Computed values

Mg5HfAu6 in No. 2, neutral Hf antisite on the Mg site (Hf_Mg) (site 1 of 3), periodic cell with 24 atoms by r²SCAN+rVV10 => near-Fermi-level density of states (DOS, window half-width ≈ 0.4 eV) 0.391 states/eV per atom
CsRbPdSe2 in Imm2, neutral Rb vacancy, 35-atom cell by HSE06 hybrid DFT (remark: doubtful: the run may have ended in a false, metastable or unconverged electronic or spin state) => computed energy separation between the highest filled and lowest empty states 0.000 eV